Computed values

Calculations on the (Al_Si + Hᵢ) complex in hafnon (HfSiO₄) (charge -1, spin 1/2, about C1 symmetry, nucleus: Hf with 8 O at 2.11 to 2.27 Å, 4.17 Å from the atom with the most spin) with PBEsol on HSE06 geometries (remark: this charge is never the stable one) yield a spin density integrated over the atom's Voronoi cell of 0.008 electrons. With PBEsol on HSE06 geometries, we obtain for Cr on Ge's site in rutile GeO2 [P42/mnm] (charge +1, spin 1/2, about D2h symmetry, nucleus: Cr with 6 O at 1.84 to 1.88 Å, part of the defect and with the most spin) a spin density integrated over the atom's Voronoi cell of 1.093 electrons. Calculations on the (In_Ga + Mn_Ga) complex in wurtzite GaN (charge +2, spin 1, about C1 symmetry, nucleus: Mn with 4 N at 1.78 to 1.82 Å, part of the defect and with the most spin) with HSE yield a spin density integrated over the atom's Voronoi cell of 2.224 electrons, an atomic s spin population ρ_s (PAW sphere) of 0.016 electrons, a site-projected net spin of p character (PAW sphere) of -0.009 electrons and a N_d↑ − N_d↓ in the atom's PAW sphere of 2.189 electrons. With r²SCAN on HSE06 geometries, we obtain for the (Sb_Ge + V_Ge) complex in diamond-cubic Ge [Fd3̄m] (at the measured lattice, charge 0, spin 1/2, about Cs symmetry, nucleus: Ge with 4 Ge at 2.45 to 2.46 Å, 4.09 Å from the atom with the most spin, mean of 2 alike) a spin density integrated over the atom's Voronoi cell of 0.037 electrons. With DD-PBE0 on HSE06 geometries, we obtain for a Co_Si center in 3C-SiC [F4̄3m] (3C polytype, charge -2, spin 3/2, about Td symmetry, nucleus: Si with 4 C at 1.82 to 1.90 Å, 3.07 Å from the atom with the most spin, mean of 12 alike) a spin density integrated over the atom's Voronoi cell of 0.017 electrons. Calculations on an Ag_Hf center in m-HfO₂ (charge +2, spin 1/2, about C1 symmetry, nucleus: Hf with 7 O at 2.01 to 2.28 Å, 2.2 Å from the atom with the most spin, mean of 2 alike) with HSE yield a spin density integrated over the atom's Voronoi cell of -0.010 electrons, a site-projected net spin of p character (PAW sphere) of -0.001 electrons and a N_d↑ − N_d↓ in the atom's PAW sphere of -0.009 electrons. Calculations on a Hg_C center in diamond (C) (charge -1, spin 1/2, about C3v symmetry, nucleus: C with 4 C at 1.49 to 1.57 Å, 1.49 Å from the atom with the most spin, mean of 3 alike) with r²SCAN on HSE06 geometries yield a spin density integrated over the atom's Voronoi cell of -0.005 electrons. With DD-PBE0 on HSE06 geometries, we obtain for the (Ga_Si + Ga_Si) complex in zinc blende Si₀.₅Ge₀.₅ [F4̄3m] (an ordered alloy, charge -1, spin 1/2, about C2v symmetry, nucleus: Si with 4 Ge at 2.39 to 2.41 Å, 4.58 Å from the atom with the most spin, mean of 4 alike) (remark: the cell is far too small for this state) a spin density integrated over the atom's Voronoi cell of 0.005 electrons. With PBEsol on HSE06 geometries, we obtain for the (Si_La + V_La) complex in hexagonal La₂O₃ [P3̄m1] (charge -1, spin 1/2, about C1 symmetry, nucleus: Si with 4 O at 1.63 to 1.68 Å and 1 La at 3.25 Å, part of the defect, 3.85 Å from the atom with the most spin) (remark: this charge is never the stable one) a spin density integrated over the atom's Voronoi cell of 0.000 electrons. Calculations on the (F_O + V_Si) complex in zircon (ZrSiO₄) (charge 0, spin 1/2, about Cs symmetry, nucleus: Si with 4 O at 1.62 to 1.64 Å, 4.33 Å from the atom with the most spin, mean of 2 alike) with PBEsol on HSE06 geometries yield a spin density integrated over the atom's Voronoi cell of 0.000 electrons. Calculations on Cl on O's site next to Ga on Al's site in alpha-Al2O3 [R-3c] (charge 0, spin 1/2, about C1 symmetry, nucleus: Cl with 3 Al at 2.13 to 2.23 Å and 1 Ga at 2.43 Å, part of the defect, 2.43 Å from the atom with the most spin) with r²SCAN on HSE06 geometries (remark: this charge is never the stable one) yield a spin density integrated over the atom's Voronoi cell of 0.046 electrons. With DD-PBE0 on HSE06 geometries, we obtain for the (F_O + F_O) complex in sinoite (Si₂N₂O) (charge -1, spin 1/2, about Cs symmetry, nucleus: Si with 3 N at 1.74 to 1.77 Å, 2.94 Å from the atom with the most spin, mean of 2 alike) (remark: this charge is never the stable one) a spin density integrated over the atom's Voronoi cell of 0.024 electrons. Calculations on the (C_N + Li_Al) complex in wurtzite AlN [P6₃mc] (charge -2, spin 1/2, about C3v symmetry, nucleus: C with 3 Al at 1.89 Å and 1 Li at 2.21 Å, part of the defect and with the most spin) with r²SCAN on HSE06 geometries yield a spin density integrated over the atom's Voronoi cell of 0.695 electrons. With PBEsol on HSE06 geometries, we obtain for the (N_P + Hᵢ) complex in ZB InP (charge 0, spin 1/2, about C3v symmetry, nucleus: P with 4 In at 2.55 Å, 2.55 Å from the atom with the most spin, mean of 3 alike) a spin density integrated over the atom's Voronoi cell of 0.058 electrons. Calculations on the (Hf_Si + V_N) complex in β-Si₃N₄ (charge -2, spin 1/2, on the N site with 3 Si at a mean 1.74 Å, about Cs symmetry, nucleus: Si with 3 N at 1.80 to 1.82 Å, 2.62 Å from the atom with the most spin, mean of 2 alike) with r²SCAN on HSE06 geometries yield a spin density integrated over the atom's Voronoi cell of 0.099 electrons. Calculations on the (Ga_Hf + La_Hf) complex in ordered Hf₀.₅Zr₀.₅O₂ [Pc] (polar orthorhombic phase, Hf and Zr in alternate (001) planes, charge -1, spin 1/2, about C1 symmetry, nucleus: O with 1 Ga at 1.93 Å, 1 O at 2.09 Å, 1 Zr at 2.13 Å and 1 La at 2.44 Å, 2.09 Å from the atom with the most spin) with r²SCAN on HSE06 geometries (remark: this charge is never the stable one) yield a spin density integrated over the atom's Voronoi cell of 0.426 electrons. With HSE, we obtain for the (Cd_Ga + O_P) complex in 3C-GaP (charge -1, spin 1/2, about C3v symmetry, nucleus: Ga with 1 O at 2.05 Å and 3 P at 2.38 to 2.40 Å, with the most spin, mean of 3 alike) (remark: this charge is never the stable one; probably depends on the cell's size) a spin density integrated over the atom's Voronoi cell of 0.107 electrons, an atomic s spin population ρ_s (PAW sphere) of 0.040 electrons, a site-projected net spin of p character (PAW sphere) of 0.046 electrons and a N_d↑ − N_d↓ in the atom's PAW sphere of 0.002 electrons. With DD-PBE0 on HSE06 geometries, we obtain for the (Mg_In + Ti_In) complex in bixbyite In₂O₃ [Ia3̄] (charge +1, spin 1/2, on the In site with 6 O at a mean 2.18 Å and the In site with 6 O at a mean 2.19 Å, about C1 symmetry, nucleus: Ti with 6 O at 1.93 to 2.06 Å, part of the defect, 1.93 Å from the atom with the most spin) (remark: a lower, rearranged state exists) a spin density integrated over the atom's Voronoi cell of -0.051 electrons. With r²SCAN on HSE06 geometries, we obtain for the (Fe_Ga + Ge_Ga) complex in monoclinic Ga₂O₃ (charge 0, spin 2, on the Ga site with 4 O at a mean 1.84 Å and the Ga site with 6 O at a mean 2.00 Å, about C1 symmetry, nucleus: O with 3 Ga at 1.84 to 2.02 Å and 1 Fe at 2.19 Å, 2.19 Å from the atom with the most spin) a spin density integrated over the atom's Voronoi cell of 0.040 electrons. Calculations on Au on Ti's site in tetragonal SrTiO3 [I4/mcm] (charge -2, spin 1/2, about C1 symmetry, nucleus: Ti with 6 O at 1.84 to 2.09 Å, 3.92 Å from the atom with the most spin) with HSE (remark: this charge is never the stable one; some of the distortion may be the host's own) yield a spin density integrated over the atom's Voronoi cell of 0.021 electrons, an atomic s spin population ρ_s (PAW sphere) of 0.002 electrons, a site-projected net spin of p character (PAW sphere) of 0.004 electrons and a N_d↑ − N_d↓ in the atom's PAW sphere of 0.021 electrons. Calculations on a Tc_Sn center in cassiterite (SnO₂) (charge +2, spin 1/2, about D2h symmetry, nucleus: Tc with 6 O at 1.89 to 1.93 Å, part of the defect and with the most spin) with r²SCAN on HSE06 geometries yield a spin density integrated over the atom's Voronoi cell of 0.821 electrons. Calculations on the (Bi_Si + Nᵢ) complex in diamond cubic Si (charge +1, spin 1/2, about Cs symmetry, nucleus: Bi with 4 Si at 2.64 to 2.77 Å, part of the defect, 3.38 Å from the atom with the most spin) with r²SCAN on HSE06 geometries (remark: sensitive to the k-mesh) yield a spin density integrated over the atom's Voronoi cell of 0.050 electrons. Calculations on the (Ga_Si + Sn_Si) complex in alpha-quartz SiO₂ (charge 0, spin 1/2, about C1 symmetry, nucleus: Sn with 4 O at 1.89 to 2.00 Å, part of the defect, 2.0 Å from the atom with the most spin) with r²SCAN on HSE06 geometries yield a spin density integrated over the atom's Voronoi cell of -0.009 electrons. Calculations on the (Sn_Ga + V_As) complex in zinc blende GaAs [F4̄3m] (charge +1, spin 1/2, about Cs symmetry, nucleus: As with 4 Ga at 2.44 to 2.48 Å, 2.48 Å from the atom with the most spin, mean of 2 alike) with HSE (remark: this charge is never the stable one) yield a spin density integrated over the atom's Voronoi cell of 0.058 electrons, an atomic s spin population ρ_s (PAW sphere) of 0.005 electrons, a site-projected net spin of p character (PAW sphere) of 0.023 electrons and a N_d↑ − N_d↓ in the atom's PAW sphere of 0.002 electrons.